DFT results

Within HSE06, an O_i^{×} center in NaHCN2 [No. 57] (40-atom cell) is found to have a largest atomic shift in the host crystal of 1.404 Å.
A Cs_i^{×} center in AgCs2As [No. 63] (32-atom cell) was studied in r2SCAN, where its largest atomic shift in the host crystal equals 1.626 Å.
Within r2SCAN, an O_i^{×} center in PtIr8 [No. 139] (27-atom cell) is found to have a largest atomic shift in the host crystal of 0.271 Å.
Within r2SCAN, an Al_Ni^{×} center in Al4CuNi2Co [No. 166] (32-atom cell) is found to have a largest atomic shift in the host crystal of 0.142 Å.
A N_i^{×} center in Cr2Sr3O8 [No. 166] (26-atom cell) was studied in r2SCAN, where its largest atomic shift in the host crystal equals 0.255 Å.
Within r2SCAN+D3(BJ), a Cl_i^{×} center in InSbCl6 [No. 149] (24-atom cell) is found to have a largest atomic shift in the host crystal of 1.367 Å.
A N_i^{×} center in rock-salt ScN (32-atom cell) was studied in r2SCAN, where its largest atomic shift in the host crystal equals 0.603 Å.
A H_i^{×} center in Pd6Ba2BAs [No. 12] (30-atom cell) was studied in r2SCAN, where its largest atomic shift in the host crystal equals 0.070 Å.
An Al_i^{×} center in AlTi [No. 156] (40-atom cell) was studied in r2SCAN (remark: doubtful: a label or description may not fit the structure that was computed), where its largest atomic shift in the host crystal equals 2.211 Å.
Within r2SCAN, a C_i^{×} center in Bi5Ba8Te [No. 82] (28-atom cell) is found to have a largest atomic shift in the host crystal of 0.470 Å.
A neutral O vacancy in SrRh2O6 [P-31m] (27-atom cell) was studied in r2SCAN, where its largest atomic shift in the host crystal equals 0.253 Å.
Within r2SCAN, an O_i^{×} center in SnAuPd2 [No. 123] (32-atom cell) is found to have a largest atomic shift in the host crystal of 0.326 Å.